Task: estimate the r²SCAN+rVV10 result for the reaction H2S(g) → S(surface) + H2(g) on S-covered W(110) at a coverage of 3.5 S atoms/nm², starting from the clean surface (0.85 nm^2 surface supercell) (remark: this method missed its lab check).
Answer: mean energy of reaction for building up this coverage from zero -3.39 eV

Task: estimate the r²SCAN on r²SCAN+rVV10 geometries result for the reaction P-O + H2S → P-SH + H-O of one molecule with one P-O bond in glassy phosphosilicate network of composition Si$_{32}$P$_4$O$_{74}$ with 0.125 P atoms per Si (one representative 1.56 Å P–O bond in a 153° P–O–Si linkage, with 4 O ligands on the attacked P and 1 P and 1 Si on the leaving O) (remark: not checked against measurements; the glass is a bond-switching model).
Answer: energy of the molecular precursor state relative to the gas-phase molecule plus the empty glass 0.65 eV

Task: estimate the ωB97X-D3(BJ) result for gaseous MoCl3I2.
Answer: dipole moment μ 0.52 D

Q: What does ωB97M-V/C-PCM//B3LYP-D4 with no outer waters and a literature proton hydration energy give for the aqueous equilibrium [MoO2(HPO4)(OH)(H2O)2]⁻ ⇌ [MoO3(HPO4)]²⁻ + 2 H2O + H⁺ (ligand, in any protonation state: phosphate) (remark: the same calculation in ωB97M-V/SMD missed its lab check)?
A: The −log K$_a$ at 25 °C is 4.4.